ordered SrTa0.5Nb0.5NO2 in P4cc, #103 (at 2.5 GPa) was studied in r²SCAN+rVV10 (remark: doubtful), where its hole conductivity effective mass (directional harmonic mean) equals 0.515 m_0.
Na2ZnBr4 in Cmmm, #65 was studied in r²SCAN, where its D_calc equals 3.668 g cm⁻³, its avg. NN distance rNN equals 2.724 Å, its a equals 8.503 Å, its lattice constant b equals 11.63 Å, its cell parameter along the c axis equals 3.945 Å and its average Zn-site bond length (6 nearest neighbors) equals 2.663 Å.
Within HSE, CsBaAs in P-62m, #189 is found to have an electron effective mass of 0.20 m_0.
NbSn2PtSe8 in P2/m, #10 (lattice fixed to that of NbSn2PtS8) was studied in vdW-DF2, where its electronic DOS in a window of about ±0.4 eV centered on the Fermi energy equals 0.353 states/eV per atom.